| compound | space group | method | cell volume per atom [Å³ per atom] |
|---|---|---|---|
| NiAg2Cu5 | Cm | GGA-PBEsol | 13 |
| silver tetracyanoborate | P-43m | HSE06 | 19 |